{"compound": "polar orthorhombic (Pca21) ZrO2 with Ca on 3.12% of the cation sites and compensating vacancies on 1.56% of the O sites", "system": "(001) film at -3% biaxial strain, one quasi-random Zr31CaO63 cell, uniform polarization reversal with oxygen crossing the cation planes, through Pbcm", "method": "r2SCAN+rVV10", "remark": "this method missed its lab check; real films switch at far lower fields", "intrinsic coercive field from the path's steepest slope (forward) [MV/cm]": 15.5, "intrinsic coercive field from the path's steepest slope (backward) [MV/cm]": 16.5}
{"compound": "InMe2(OiPr) adsorbed on bare Cu(111)", "system": "non-dissociative adsorption, θ = 0.67 nm⁻²", "method": "r2SCAN+rVV10", "remark": "at best metastable, as a reacted form is lower in r2SCAN+rVV10", "deformation energy of the surface [eV]": 0.13, "deformation energy of the adsorbate [eV]": 1.34, "interaction energy of the deformed adsorbate and surface [eV]": -3.69, "nonlocal dispersion term of the adsorption energy [eV]": -0.72}
{"compound": "loss of a C atom from COH* to the Co/Si-terminated CoSi(100) surface, leaving OH* + C*", "method": "rev-vdW-DF2", "remark": "this method missed its lab check", "activation barrier from the adsorbed reactant [eV]": 0.99}
{"compound": "amorphous InGaZnO4 with a low mass density of 4.75 g cm⁻³", "system": "O atom (neighbours Ga at 1.85 Å (which has 4 O), Ga at 1.89 Å (4 O), Zn at 1.91 Å (3 O)), melt-quench model no. 2, without defects, 1 eV smearing, energy calibration from the experimental ZnO peak position", "method": "r2SCAN with a full core hole", "remark": "not checked against measurements; a learned potential made the glass", "peak cross-section of the O K-edge absorption (1st of 2 peaks) [Mb]": 1.69, "peak cross-section of the O K-edge absorption (2nd of 2 peaks) [Mb]": 0.55}
{"compound": "reaction Ru(CH2CHCHCH2)(PhEt)* → Ru(CH2CHCHCH)(PhEt)* + H* on Ru(10-11)", "system": "PhEt: ethylbenzene", "method": "rev-vdW-DF2", "remark": "this method puts whole depositions too far uphill", "reaction energy (each species adsorbed separately) [eV]": -0.06}
{"compound": "hydroxylated (-111) surface of monoclinic HfO2 with terminal and bridging OH coverages of 2.3 and 2.3 nm⁻², respectively", "system": "HfCl4 adsorbed, at a gas pressure of 10 Pa, in a 1.31 nm² simulation cell", "method": "transition-state theory on ωB97M-V//r2SCAN+rVV10", "remark": "not checked against measurements", "log10 of the equilibrium fractional coverage by the intact molecule, ignoring reactions (250 °C)": 0.0}
{"compound": "oxygen vacancy (V_O) in amorphous indium gallium zinc oxide with In:Ga:Zn = 2:1:1", "system": "3-site average, 2 In + 1 Ga around O", "method": "HSE06 hybrid DFT", "remark": "a learned potential made the glass; not checked against measurements", "lowest single-hop barrier (charge +2, the vacancy moves) [eV]": 0.69}
{"compound": "gaseous Al(CH3CH(CH2)CH3)2Br", "method": "PBE0-D3(BJ)", "Al-Br distance (centre to ligand) [Å]": 2.281, "Al-C distance (centre to ligand) [Å]": 1.953, "intrinsic atomic orbital charge on the central Al [e]": 1.00, "Bader charge on the central Al [e]": 2.27}
{"compound": "amorphous SiO2 with 4.1 OH per nm²", "system": "reaction MoOF4 → MoOF3* + F* at a full inhibitor layer of acetic acid (bound by AcOH + OH* → C2H3O2* + H2O; 3.4 per nm²), 1.45 nm² cell, gas at 10 Pa", "method": "transition-state theory on ωB97M-V//r2SCAN+rVV10", "remark": "not checked against measurements; one patch of a glass that a learned potential made; the slab has a lower form; with estimated vibrations", "log10 of the rate constant of the reaction from the adsorbed state in s⁻¹ (400 °C)": 0.7}
{"compound": "polar orthorhombic (Pca21) Hf0.5Zr0.5O2 with N on 1.56% of the anion sites and F on 1.56% of the anion sites", "system": "zero stress, one Hf16Zr16O62NF special quasirandom structure (SQS)", "method": "DFT (PBEsol)", "mean static permittivity (at fixed strain)": 24.0, "static permittivity along the long axis a (at fixed strain)": 21.2, "static permittivity along b (at fixed strain)": 26.0, "static permittivity along the polar axis c (at fixed strain)": 24.7}
{"compound": "amorphous oxide with a metal composition of In:Ga:Zn = 1:2:1", "system": "O atom (bonded to 1 In, 1 Ga and 1 Zn at 1.84 to 2.14 Å), defect-free, melt-quenched sample 2", "method": "r2SCAN meta-GGA", "remark": "such values missed their lab check; a learned potential made the glass", "quadrupole coupling C_Q of ¹⁷O [MHz]": 4.85, "field-gradient asymmetry η": 0.47}
{"compound": "rutile GeO2", "space_group": "P42/mnm", "system": "N on O's site next to interstitial H, in its lowest form at each charge", "method": "HSE06 hybrid DFT", "remark": "the supercell may bias an open shell's anisotropy; not checked against measurements", "lowest principal value of the elastic dipole (positive if it expands the crystal) (charge +1, Fermi level at the valence band top) [eV]": 1.0, "middle principal value of the elastic dipole (positive if it expands the crystal) (charge +1, Fermi level at the valence band top) [eV]": 8.8, "highest principal value of the elastic dipole (positive if it expands the crystal) (charge +1, Fermi level at the valence band top) [eV]": 14.3}
{"compound": "H-covered InN(0001)", "system": "reaction Mg(C5H5)2(g) + H* → MgC5H5* + C5H6(g) (exchange with a surface group; the molecule's C atom bonds to the surface group's H atom, and the rest of the molecule stays on the surface) at a surface In atom, H on three top atoms in four, 1.30 nm² cell", "method": "HSE06-D3(BJ)//r2SCAN+rVV10", "remark": "not checked against measurements", "activation barrier (from an intermediate) [eV]": 1.37, "transition-state energy (relative to the separated reactants) [eV]": -0.19, "reverse barrier (from an intermediate) [eV]": 1.01, "overall barrier (largest rise from any state to a later one, desorption included) [eV]": 1.37}
{"compound": "gas-phase reaction RuCpEt(CO)2 + H2 → RuCpH(CO)2 + C2H6", "method": "r2SCAN-D4//PBE0-D3(BJ)", "remark": "not checked against measurements; oxidative addition wasn't searched", "activation enthalpy at 298 K (one step, from separated reactants) [kJ/mol]": 180.7}
{"compound": "the gas-phase dissociative ionization e⁻ + Sb(NMe2)3 → Sb(NMe2)2⁺ + NMe2 + 2 e⁻", "method": "PBE0-D3(BJ)//ωB97X-D3(BJ)", "remark": "not checked against measurements", "thermochemical threshold energy at 0 K [eV]": 8.21}
{"compound": "rhombohedral Bi2Te3", "space_group": "R-3m", "system": "C_Te defect, 6c site with 3 Bi and 2 Te contacts averaging 3.36 Å, at the point in the growth window where the defect forms most readily, element-referenced μ(C) = 0 eV and μ(Te) = -0.45 eV", "method": "r2SCAN+rVV10 with HSE06 band edges", "remark": "not checked against measurements", "formation energy with Fermi level at valence band top (charge -1) [eV]": 5.06, "formation energy with Fermi level at valence band top (charge -2) [eV]": 5.48, "formation energy with Fermi level in mid gap [eV]": 4.63}
{"compound": "gas-phase reaction GeCl3(NMe2) → GeCl3 + NMe2", "method": "PBE0-D3(BJ)", "remark": "not checked against measurements", "bond dissociation enthalpy at 298 K [kJ/mol]": 284.5, "reaction entropy at 298 K and 1 bar [J/(mol K)]": 190}
{"compound": "amorphous Ta2O5 with 4.7 OH per nm²", "system": "reaction O-H* + Ru(EtCp)2 → O-Ru(EtCp)* + EtCpH (Ru(EtCp)2 = bis(ethylcyclopentadienyl)ruthenium) at a full inhibitor layer of butanethiol (bound by BuSH + OH* → C4H9S* + H2O; 3.1 per nm²), 1.27 nm² cell", "method": "optB88-vdW//r2SCAN+rVV10", "remark": "not checked against measurements; one patch of a glass that a learned potential made; the separated products may be too high; the slab has a lower form", "reaction energy (from the separated reactants to the separated products) [eV]": 0.77}
{"compound": "an isolated pair of neutral Si and Br atoms", "system": "lowest electronic state found, positive if the Br end is positive", "method": "scalar-relativistic r2SCAN", "dipole moment (1.1 Å apart) [D]": 3.48, "dipole moment (1.2 Å apart) [D]": 3.34, "dipole moment (1.3 Å apart) [D]": 3.19, "dipole moment (1.4 Å apart) [D]": 3.01, "dipole moment (1.5 Å apart) [D]": 2.77, "dipole moment (1.6 Å apart) [D]": 2.47}
{"compound": "heavily indium-doped 3C-SiC (F-43m, doping concentration 1.8×10²¹ cm⁻³, 3.7% C-site substitution)", "system": "neutral dopants arranged periodically, fixed undoped r2SCAN cell, without spin-orbit interaction", "method": "r2SCAN meta-GGA", "remark": "not checked against measurements", "theoretical mean energy of the lowest majority-spin impurity band in the gap (above the valence band edge) [eV]": 1.24, "theoretical bottom of the lowest majority-spin impurity band in the gap (above the valence band edge) [eV]": 0.79, "theoretical top of the lowest majority-spin impurity band in the gap (above the valence band edge) [eV]": 2.28, "filling of the lowest majority-spin impurity band in the gap [%]": 99, "share on In of the lowest majority-spin impurity band in the gap [%]": 34, "share on In's neighbors of the lowest majority-spin impurity band in the gap [%]": 29}
{"compound": "AlSb", "space_group": "F-43m", "system": "P_Al defect, electrically neutral", "method": "r2SCAN + T-matrix and Boltzmann transport", "remark": "this method missed its lab check", "lattice thermal conductivity at 300 K (1e17 defects/cm³) [W/(m K)]": 62.5, "lattice thermal conductivity at 300 K (1e18 defects/cm³) [W/(m K)]": 59.7, "lattice thermal conductivity at 300 K (1e19 defects/cm³) [W/(m K)]": 45.4, "lattice thermal conductivity at 300 K (1e20 defects/cm³) [W/(m K)]": 19.5, "lattice thermal conductivity at 300 K (1e21 defects/cm³) [W/(m K)]": 5.63}
{"compound": "Si(110), with one H on each top Si atom", "system": "Cl atom (in ClMoO2; bonded to Mo) of the adsorbed product of the step Si-H* + MoO2Cl2 → Si-MoO2Cl* + HCl, coverage 0.80 per nm²", "method": "r2SCAN on r2SCAN+rVV10 geometries", "remark": "the product may have lower forms", "Bader charge of Cl (ground state) [e]": -0.51}
{"compound": "+2 charge state of a peroxide created by self-trapping of holes in a-In-Zn-O (In-to-Zn ratio of 2 to 1)", "system": "on atoms within a few Å of an O site at the top of the valence band, originally bonded to Zn at 1.90 Å, Zn at 2.06 Å, In at 2.19 Å, In at 2.34 Å, Fermi level at the conduction band minimum, against the perfect film", "method": "HSE06 hybrid DFT", "remark": "a learned potential made the glass; not checked against measurements, and a related check on crystals missed; one site in one model", "formation energy (charge +2) [eV]": 2.04}
{"compound": "Hf0.5Zr0.5O2 in the tetragonal P42/nmc structure with Sr replacing 6.25% of the cations, charge-balanced by vacancies on 3.12% of the O sites", "system": "lattice-matched to the polar phase's (111) plane under +2% biaxial strain, own minimum-energy orientation, cation disorder from a single Hf15Zr15Sr2O62 SQS", "method": "r2SCAN+rVV10", "remark": "not checked against measurements; the tetragonal cell is distorted, and is tetragonal only on average", "shortest edge of the pseudocubic cell [Å]": 5.117, "middle edge of the pseudocubic cell [Å]": 5.182, "longest edge of the pseudocubic cell [Å]": 5.188}
{"compound": "wurtzite ZnO", "space_group": "P6_3mc", "system": "V_O-V_Zn pair, charge +2, spin 1, about Cs symmetry, nucleus: O with 3 Zn at 1.90 to 1.91 Å, 3.38 Å from the atom with the most spin", "method": "HSE06 hybrid DFT", "principal ¹⁷O hyperfine value (smallest in size) [MHz]": -0.89, "principal ¹⁷O hyperfine value (middle in size) [MHz]": -2.73, "principal ¹⁷O hyperfine value (largest in size) [MHz]": -16.8, "core-polarization part of the isotropic ¹⁷O hyperfine coupling [MHz]": 5.02}
{"compound": "gaseous AsCl2(NEtMe)", "system": "name: dichloro(ethylmethylamino)arsine", "method": "r2SCAN-D4//ωB97X-D3(BJ)", "remark": "not checked against measurements", "vertical ionization energy [eV]": 8.77, "adiabatic electron affinity [eV]": 1.40, "anion vertical detachment energy [eV]": 2.96}
{"compound": "ion-pair production in the gas phase (e + NbO(OH)2 → NbO(OH)⁺ + OH⁻ + e)", "method": "B2GP-PLYP-D3(BJ)//ωB97X-D3(BJ)", "remark": "not checked against measurements", "thermochemical threshold energy at 0 K [eV]": 10.85}
{"compound": "the reaction CH2C(C)NCHC* → CHC(C)NCHC* + H* on Ni(111)", "method": "rev-vdW-DF2", "remark": "this method missed its lab check", "activation barrier from the adsorbed reactant [eV]": 0.65}
{"compound": "a-Si3N4 with 4.3 NH2/nm² and 4.3 NH/nm²", "system": "reaction C2H5S2* + H* → ethanedithiol at a full inhibitor layer of 1,2-ethanedithiol (bound by ethanedithiol + NH2* → C2H5S2* + NH3; 3.4 per nm²), 1.16 nm² supercell", "method": "transition-state theory on r2SCAN+rVV10", "remark": "this method missed its lab check on layers' densities and losses; a lower path may exist; its edge-sharing tetrahedra may be unusually reactive; one patch of a glass that a learned potential made; the adsorbed product is no minimum; the products lie above the transition state; the reference surface relaxed to a lower form; the slab has a lower form; with estimated vibrations", "log10 of the net rate per site in s⁻¹, ignoring competing reactions (150 °C)": -23.3, "log10 of the net rate per site in s⁻¹, ignoring competing reactions (250 °C)": -15.5, "log10 of the net rate per site in s⁻¹, ignoring competing reactions (350 °C)": -10.3, "log10 of the net rate per site in s⁻¹, ignoring competing reactions (450 °C)": -6.5}
{"compound": "Cu5 cluster adsorbed on clean RuAl(110)", "system": "unreacted adsorbed state", "method": "DFT (PBEsol)", "remark": "the same calculation in r2SCAN+rVV10 missed its lab check", "energy of the heaped or upright form less the flat-lying form [eV]": 0.64}
{"compound": "bismuth-doped o-HfO2 (Pbcn), dopant content 12.5% of cation sites, compensating oxygen-vacancy content 3.12% of oxygen sites", "system": "zero stress, one Hf28Bi4O62 special quasirandom structure (SQS)", "method": "DFT-LDA", "remark": "not checked against measurements", "shortest edge of the pseudocubic cell [Å]": 4.956, "middle edge of the pseudocubic cell [Å]": 5.163, "longest edge of the pseudocubic cell [Å]": 5.594}
{"compound": "amorphous InZnO_x (In/Zn = 1/2)", "system": "In atom (bonded to 4 O; 3.75 Å from the defect) at interstitial H (charge -1; as H on metal; nearest metals Zn at 1.7 Å, Zn at 1.8 Å, In at 2.1 Å, Zn at 3.1 Å and Zn at 3.7 Å)", "method": "r2SCAN meta-GGA", "remark": "such values missed their lab check, which had only other elements; a learned potential made the glass; usually not the lowest form at this charge", "quadrupole coupling C_Q of ¹¹⁵In [MHz]": 240, "field-gradient asymmetry η": 0.78}